At the HSE06 (relaxed in HSE06) + transition-state theory with r²SCAN prefactors level, interstitial H in amorphous InGaZnO4 of low density (5.53 g/cm³) (168-atom sample no. 7) (remark: a learned potential made the glass; the activation energy is too high, to judge by measurements) shows a log10 D_eff [cm²/s] (T = 100 °C, E_F = CBM, trapping at q = -1) of -17.0, a log10 D_eff [cm²/s] (T = 200 °C, E_F = CBM, trapping at q = -1) of -13.7, a log10 D_eff [cm²/s] (T = 300 °C, E_F = CBM, trapping at q = -1) of -11.5 and a log10 D_eff [cm²/s] (T = 400 °C, E_F = CBM, trapping at q = -1) of -10.0.
At the HSE06 (relaxed in HSE06) + transition-state theory with r²SCAN prefactors level, interstitial H in amorphous In-Ga-Zn oxide (In:Ga:Zn = 1:1:2) (mean over samples) (remark: a learned potential made the glass; the activation energy is too high, to judge by measurements) shows a log10 D_eff [cm²/s] (T = 100 °C, E_F = CBM, trapping at q = -1) of -17.9, a log10 D_eff [cm²/s] (T = 200 °C, E_F = CBM, trapping at q = -1) of -14.4, a log10 D_eff [cm²/s] (T = 300 °C, E_F = CBM, trapping at q = -1) of -12.2 and a log10 D_eff [cm²/s] (T = 400 °C, E_F = CBM, trapping at q = -1) of -10.6.
According to HSE06 + transition-state theory with r²SCAN prefactors, an O vacancy in amorphous In-Ga-Zn oxide (In:Ga:Zn = 1:3:6) (mean over samples) (remark: a learned potential made the glass; not checked against measurements) has a log10 D_eff [cm²/s] (T = 100 °C, E_F = CBM, trapping at q = 0) of -23.6, a log10 D_eff [cm²/s] (T = 200 °C, E_F = CBM, trapping at q = 0) of -18.8, a log10 D_eff [cm²/s] (T = 300 °C, E_F = CBM, trapping at q = 0) of -15.7 and a log10 D_eff [cm²/s] (T = 400 °C, E_F = CBM, trapping at q = 0) of -13.5.
At the HISS + transition-state theory with r²SCAN prefactors level, an O vacancy in amorphous Ga-Zn oxide (Ga:Zn = 1:2) (156-atom sample no. 3) (remark: a learned potential made the glass; not checked against measurements; corrected for the glass's own relaxation) shows a log D (base 10, D in cm²/s) for the +2 charge state at 100 °C of -17.6, a log D (base 10, D in cm²/s) for the +2 charge state at 200 °C of -14.2, a log D (base 10, D in cm²/s) for the +2 charge state at 300 °C of -12.0 and a log D (base 10, D in cm²/s) for the +2 charge state at 400 °C of -10.5.
At the HSE06 + transition-state theory with r²SCAN prefactors level, hydrogen interstitial defect in a-Ga-Zn-O, Ga/Zn = 5/1 (S5 (174-atom structural model)) (remark: a learned potential made the glass; the activation energy is too high, to judge by measurements) shows a log D (base 10, D in cm²/s) for the +1 charge state at 100 °C of -17.4, a log D (base 10, D in cm²/s) for the +1 charge state at 200 °C of -14.1, a log D (base 10, D in cm²/s) for the +1 charge state at 300 °C of -12.0 and a log D (base 10, D in cm²/s) for the +1 charge state at 400 °C of -10.5.
At the DD-PBE0 + transition-state theory with r²SCAN prefactors level, O-vacancy defect in amorphous Ga2O3 (S4 (180-atom structural model)) (remark: a learned potential made the glass; not checked against measurements; corrected for the glass's own relaxation; a lower path may be missing) shows a log10 D_eff [cm²/s] (T = 100 °C, E_F = CBM, trapping at q = 0) of -44.1, a log10 D_eff [cm²/s] (T = 200 °C, E_F = CBM, trapping at q = 0) of -34.7, a log10 D_eff [cm²/s] (T = 300 °C, E_F = CBM, trapping at q = 0) of -28.6 and a log10 D_eff [cm²/s] (T = 400 °C, E_F = CBM, trapping at q = 0) of -24.2.
At the HSE06 + transition-state theory with r²SCAN prefactors level, oxygen vacancy (V_O) in amorphous indium gallium oxide with In:Ga = 1:1 (S6 (180-atom structural model)) (remark: a learned potential made the glass; not checked against measurements) shows a log D (base 10, D in cm²/s) for the +2 charge state at 100 °C of -19.5, a log D (base 10, D in cm²/s) for the +2 charge state at 200 °C of -15.4, a log D (base 10, D in cm²/s) for the +2 charge state at 300 °C of -12.7 and a log D (base 10, D in cm²/s) for the +2 charge state at 400 °C of -10.9.
At the r²SCAN + transition-state theory level, an O vacancy in amorphous In-Ga-Zn oxide (In:Ga:Zn = 4:1:1) (174-atom sample no. 1) (remark: a learned potential made the glass; not checked against measurements) shows a log D (base 10, D in cm²/s) for the +2 charge state at 100 °C of -18.1, a log D (base 10, D in cm²/s) for the +2 charge state at 200 °C of -14.6, a log D (base 10, D in cm²/s) for the +2 charge state at 300 °C of -12.4 and a log D (base 10, D in cm²/s) for the +2 charge state at 400 °C of -10.7.
At the HSE06 + transition-state theory with r²SCAN prefactors level, O-vacancy defect in amorphous In2O3 (averaged across samples) (remark: a learned potential made the glass; not checked against measurements) shows a log D (base 10, D in cm²/s) for the +2 charge state at 100 °C of -16.6, a log D (base 10, D in cm²/s) for the +2 charge state at 200 °C of -13.4, a log D (base 10, D in cm²/s) for the +2 charge state at 300 °C of -11.3 and a log D (base 10, D in cm²/s) for the +2 charge state at 400 °C of -9.8.
According to DD-PBE0 + transition-state theory with r²SCAN prefactors, oxygen vacancy (V_O) in amorphous indium zinc oxide with In:Zn = 1:2 (averaged across samples) (remark: a learned potential made the glass; not checked against measurements) has a log10 D_eff [cm²/s] (T = 100 °C, E_F = CBM, trapping at q = 0) of -17.9, a log10 D_eff [cm²/s] (T = 200 °C, E_F = CBM, trapping at q = 0) of -14.3, a log10 D_eff [cm²/s] (T = 300 °C, E_F = CBM, trapping at q = 0) of -12.1 and a log10 D_eff [cm²/s] (T = 400 °C, E_F = CBM, trapping at q = 0) of -10.5.
According to HSE06 + transition-state theory with r²SCAN prefactors, O-site vacancy in amorphous quaternary In–Ga–Zn–O, In:Ga:Zn = 2:1:2 (S7 (161-atom structural model)) (remark: a learned potential made the glass; not checked against measurements; the highest saddle's energy is only estimated) has a log10 D_eff [cm²/s] (T = 100 °C, E_F = CBM, trapping at q = 0) of -19.0, a log10 D_eff [cm²/s] (T = 200 °C, E_F = CBM, trapping at q = 0) of -15.1, a log10 D_eff [cm²/s] (T = 300 °C, E_F = CBM, trapping at q = 0) of -12.6 and a log10 D_eff [cm²/s] (T = 400 °C, E_F = CBM, trapping at q = 0) of -10.9.
At the r²SCAN + transition-state theory level, interstitial H in amorphous In-Ga-Zn oxide (In:Ga:Zn = 1:3:2) (168-atom sample no. 5) (remark: a learned potential made the glass; the activation energy is too high, to judge by measurements) shows a log D (base 10, D in cm²/s) for the +1 charge state at 100 °C of -20.5, a log D (base 10, D in cm²/s) for the +1 charge state at 200 °C of -16.4, a log D (base 10, D in cm²/s) for the +1 charge state at 300 °C of -13.8 and a log D (base 10, D in cm²/s) for the +1 charge state at 400 °C of -12.0.